First-principles data

Crystal	Symmetry	Case	Method	Remark	Result
PbSe	Pm3̄m	-	rVV10	doubtful	density of states within about 0.4 eV of the Fermi level 0.377 states/eV per atom
WMo₆C₇	Cm	biaxially strained by +2% in the (100) plane, cell otherwise fixed	DFT-PBE	-	mean distance to the nearest neighbour 2.205 Å; shortest distance from W to its first shell of neighbours 2.201 Å; longest distance from W to its first shell of neighbours 2.241 Å
MoAg	P6̄m2	-	PW91	-	density of states within about 0.2 eV of the Fermi level 0.772 states/eV per atom; mean Fermi velocity 5.808 10⁵ m/s
HfSeTe	-	2D sheet	DFT-PBE	doubtful: the gap is so narrow that the bands may be inverted	hole mass (harmonic mean over directions) 0.523 m_e